Calculated properties

compound  system  method  remark  result
adsorbed NiF2 on Ni/Si-terminated NiSi(111)  -  RPBE//rev-vdW-DF2  the same calculation in rev-vdW-DF2 missed its lab check; some starts fell apart, so it may be short-lived  adsorption energy (negative if bound) -3.44 eV; formation energy (against Ni(s), HF(g) and H2(g)) -1.39 eV
SiMe3Cl adsorbed on fluorinated anatase TiO2(101), with 5.2 terminal F and 5.2 bridging F per nm²  coverage 0.86 per nm², intact  rev-vdW-DF2//r2SCAN+rVV10  not checked against measurements  adsorption energy (negative if bound) -0.31 eV
GeH4 adsorbed on the bare a-InGaZnO4 surface (a = amorphous)  coverage 0.86 per nm², intact  ωB97M-V//r2SCAN+rVV10  not checked against measurements; one small patch, and a learned potential made the glass  adsorption energy (negative if bound) -0.60 eV
CHF3 adsorbed on fluorinated α-Al2O3(0001), with 15.3 bridging F per nm²  coverage 0.73 per nm², intact  HSE06-D3//r2SCAN+rVV10  not checked against measurements  adsorption energy (negative if bound) -0.19 eV
SiH3(NMe2) adsorbed on amorphous Si2N2O with 1.7 NH2, 3.4 OH and 3.4 NH per nm²  coverage 0.85 per nm², intact  r2SCAN+rVV10  not checked against measurements; one small patch, and a learned potential made the glass; the surface is metastable, as it has a lower form  adsorption energy (negative if bound) -0.59 eV
atomic Cl adsorbed on Mo(110) precovered with 10.7 O per nm²  1.12 nm² cell  r2SCAN+rVV10//rev-vdW-DF2  the same calculation in rev-vdW-DF2 missed its lab check on clean surfaces; the layer has a lower arrangement that the search missed  adsorption energy (negative if bound) -4.11 eV; change in adsorption energy from the clean surface (positive if weaker) 0.46 eV
CH3CH2CH2CH3/NbSi2(10-12) (Si-terminated)  -  rev-vdW-DF2  this method missed its lab check  adsorption energy (negative if bound) -0.40 eV; formation energy (against CH4(g) and H2(g)) 1.56 eV
TiCl4/Ge(100)-(2×1) with SH and H on opposite ends of each dimer and every SH on the same side of the row  coverage 0.78 per nm², intact  HSE06-D3//r2SCAN+rVV10  not checked against measurements  adsorption energy (negative if bound) -0.71 eV